Compound	Symmetry	Case	Method	Remark	net magnetic moment μ [μB/atom]
Al2Co2Ti	R3m	-3% uniaxial strain along [0001], other dimensions held	MS0	-	0.50
FePtRh	I4mm	-	WC	not the ground state	0.97